DFT results

| compound | space group | theory | frequency of ⁴⁵Sc's highest NQR line [MHz] |
|---|---|---|---|
| ScRu2Si2 | I4/mmm | r²SCAN+rVV10 | 4.72 |
| SnIrSc | #62 | r²SCAN+rVV10 | 4.91 |
| ScLaSi | #139 | r²SCAN+rVV10 | 2.28 |